Calculated properties

When Y$_{2}$Te$_{3}$ (Fddd) is calculated with PET-OMAD-S (machine-learned potential), the volume per atom is 33.2 Å3/atom.
When Sb$_{\mathrm{Al}}$ in TiCu$_{2}$Al (Fm$\bar{3}$m) (on 1 of 8 sublattice sites) is calculated with DFT-PBEsol, the energy of substitution is 1.38 eV.